Crystal  Symmetry  System  Method  Remark  Result
Th4Cu3AgAs4O4  I-42m  -  r²SCAN  -  theoretical band gap E_g 0.00 eV
BaSiTe3  P-1  -  GGA-PBEsol  -  V/N 34.8 Å^3/atom
ordered Mg0.25Hg0.5Zn0.25S  R3m  Ga_Zn defect, 1 in 4  HSE  doubtful: it includes the strain energy of another functional's geometry  energy of substitution 1.28 eV
La3Pd2CuAl3  P-62m  -  MACE-MPA-0 (machine-learned potential)  -  enthalpy of formation -0.67 eV atom⁻¹
half-Heusler HfIrAs  F-43m  -  GGA-PBEsol  -  longitudinal sound velocity v_l (polycrystalline) 4.457 km s⁻¹; transverse elastic wave velocity in the polycrystal 2.191 km s⁻¹; Θ_D (elastic) 276.4 K
Pt4Cu3 (1 0 0) surface  I4/mmm  4.1 Å film  HISS  -  theoretical band gap E_g 0.00 eV
FeRh2Al3 (1 1 0) surface  P4/mmm  6.2 Å film  HSE  -  theoretical band gap E_g 0.00 eV
TiVO4  -  (110) slab, about 14 Å thick ({112} on the underlying tetragonal axes)  GGA-PBEsol  -  a-axis length 5.288 Å; length of lattice vector b 5.388 Å; ⟨d_NN⟩ 1.816 Å; height difference Δz between the highest and lowest atoms 13.39 Å